Simulation summary

Sc3As2S in #71; r²SCAN+rVV10; bulk modulus 98 GPa
calcium zirconium nitride (Ca2ZrN2) in #164; r2SCAN; shear modulus 36 GPa; Young's modulus 94 GPa